At the r²SCAN+rVV10 level, neutral boron in an interstitial position in trigonal intermetallic NiCu2 [P-3m1, trigonal] (27-atom supercell, Cu-rich conditions) shows a formation energy of 0.7 eV.
According to MACE-MPA-0 (machine-learned potential), a neutral Pd vacancy (3-fold site) in Sr3Pd4Bi2Sb2 [P-3m1] (44-atom cell, from the pure elements) has a formation energy of 1.0 eV.
According to r²SCAN+D3(BJ), the neutral hafnium vacancy (next to 6 Se) in monoclinic Hf3Se4Te2 [C2/m, monoclinic] (27-atom host supercell, chemical potentials taken from the elemental phases) has a formation energy of 6.9 eV.
At the PET-OMat-S (machine-learned potential) level, a neutral indium self-interstitial in orthorhombic intermetallic SrLa5In6 [Immm, orthorhombic] (24-atom host supercell, chemical potentials taken from the elemental phases) shows a formation energy of 1.3 eV.
At the AM05 level, a neutral Cs vacancy in CsNa2SbSe4 [I-42m] (32-atom cell, from the pure elements) (remark: doubtful: it includes the strain energy of another functional's geometry) shows a formation energy of 4.1 eV.
At the HSE06 level, the neutral cobalt vacancy in cubic intermetallic TaIrCo4 [F-43m, cubic] (24-atom host supercell, chemical potentials taken from the elemental phases) (remark: doubtful: it includes the strain energy of another functional's geometry) shows a formation energy of 0.2 eV.
According to LDA, neutral lithium in an interstitial position in tetragonal Ga4AlP4As [I-4, tetragonal] (30-atom host supercell, chemical potentials taken from the elemental phases) (remark: doubtful: it includes the strain energy of another functional's geometry) has a formation energy of 0.4 eV.
According to HSE06, neutral carbon in an interstitial position in triclinic intermetallic BaPt2InSn [P-1, triclinic] (30-atom host supercell, chemical potentials taken from the elemental phases) (remark: doubtful: it includes the strain energy of another functional's geometry) has a formation energy of 2.4 eV.
At the r²SCAN+rVV10 level, a neutral Se vacancy (site 3 of 4) in WMo3Se8 [Imm2] (24-atom cell, from the pure elements) shows a formation energy of 3.2 eV.
At the vdW-DF level, a neutral germanium-on-palladium antisite defect in tetragonal strontium palladium rhodium germanide SrPdRhGe2 [I-4m2, tetragonal] (25-atom host supercell, chemical potentials taken from the elemental phases) (remark: doubtful: it includes the strain energy of another functional's geometry) shows a formation energy of 1.6 eV.
According to r2SCAN, a neutral cobalt self-interstitial in rhombohedral hafnium cobalt nickel silicide HfCoNiSi3 [R3m, rhombohedral] (24-atom host supercell, chemical potentials taken from the elemental phases) has a formation energy of -0.7 eV.
At the HSE06 level, the neutral zirconium vacancy in trigonal Zr3CoPtNiAl3 [P3, trigonal] (27-atom host supercell, chemical potentials taken from the elemental phases) (remark: doubtful: it includes the strain energy of another functional's geometry) shows a formation energy of 4.2 eV.
At the HSE06 level, the neutral palladium vacancy (site 1 of 3) in monoclinic intermetallic LaPd6Cu6 [C2/m, monoclinic] (26-atom host supercell, chemical potentials taken from the elemental phases) (remark: doubtful: it includes the strain energy of another functional's geometry) shows a formation energy of 1.5 eV.
At the optB88-vdW level, a neutral Sr vacancy in SrCaMnO4 [I4mm] (28-atom cell, from the pure elements) (remark: doubtful: it includes the strain energy of another functional's geometry) shows a formation energy of 8.7 eV.
At the PBEsol level, the neutral barium vacancy in tetragonal intermetallic BaCa2LaNi [P4/mmm, tetragonal] (30-atom host supercell, chemical potentials taken from the elemental phases) shows a formation energy of 1.0 eV.
At the HSE06 level, the neutral chromium vacancy in tetragonal intermetallic NbWCr2 [P4/mmm, tetragonal] (32-atom host supercell, chemical potentials taken from the elemental phases) (remark: doubtful: it includes the strain energy of another functional's geometry) shows a formation energy of 2.0 eV.
According to MACE-MPA-0 (machine-learned potential), the neutral niobium vacancy in rhombohedral intermetallic ZrNb2Fe9 [R-3m, rhombohedral] (36-atom host supercell, chemical potentials taken from the elemental phases) has a formation energy of 3.2 eV.
According to LDA, the neutral tantalum vacancy (6-fold site) in triclinic Ta2WCN2 [P1, triclinic] (36-atom host supercell, chemical potentials taken from the elemental phases) (remark: doubtful: it includes the strain energy of another functional's geometry) has a formation energy of 5.2 eV.
At the HSE06 level, the neutral copper vacancy (site 3 of 3) in rhombohedral intermetallic Rh3Cu5 [R-3m, rhombohedral] (32-atom supercell, Rh-rich conditions) (remark: doubtful: it includes the strain energy of another functional's geometry) shows a formation energy of 1.4 eV.
According to TM, a neutral rubidium self-interstitial in hexagonal rubidium scandium telluride RbScTe2 [P63/mmc, hexagonal] (32-atom host supercell, chemical potentials taken from the elemental phases) (remark: doubtful: it includes the strain energy of another functional's geometry) has a formation energy of 1.2 eV.
According to HSE06, the neutral platinum vacancy in rhombohedral intermetallic Nb3Mo3PtAl [R3, rhombohedral] (32-atom host supercell, chemical potentials taken from the elemental phases) (remark: doubtful: it includes the strain energy of another functional's geometry) has a formation energy of 4.7 eV.
According to HSE06, the neutral tin vacancy (site 2 of 2) in trigonal Sn2Pt2S3Se5 [P3m1, trigonal] (48-atom host supercell, chemical potentials taken from the elemental phases) (remark: doubtful: it includes the strain energy of another functional's geometry) has a formation energy of 4.6 eV.
According to PBEsol, a neutral O vacancy (site 2 of 3) in Sr3OsO6 [P-1] (30-atom cell, from the pure elements) has a formation energy of 3.2 eV.
At the PET-OMAD-S (machine-learned potential) level, a neutral zinc self-interstitial in monoclinic intermetallic Zr4Zn2In5 [P2/m, monoclinic] (33-atom host supercell, chemical potentials taken from the elemental phases) shows a formation energy of 0.9 eV.